Compound & Space group & Case & Functional & Remark & Density of states within about 0.4 eV of the Fermi level [states/eV per atom] \\
\hline
Al6 Ni1 Ru3 & No. 38 & neutral Al vacancy defect (VAl) (site 1 of 6), supercell of 30 atoms & DFT-PBEsol & doubtful: the average over energy may be far from the value at the Fermi level itself, and can even change the other way & 0.373 \\
Sr2ZnAl3 & Cm & Ca substituting for Sr (site 2 of 2), 1 in 8 & DFT-r2SCAN & - & 0.402 \\